First-principles data

ωB97X-D3(BJ) gives gaseous Ru(Me-amd)2(CO)2⁻ (doublet, anion of: dicarbonylbis(N,N'-dimethylacetamidinato)ruthenium) a distance from the Ru centre to the nearest ligand N atom of 2.158 Å, a maximum centre-to-ligand Ru–N distance of 2.565 Å, a distance between the central Ru atom and a coordinating C atom of 1.846 Å, a C-Ru-C bond angle of 92 deg, a minimum bond angle θ(C–Ru–N) of 92 deg and a widest angle at ruthenium between Ru–C and Ru–N bonds of 173 deg.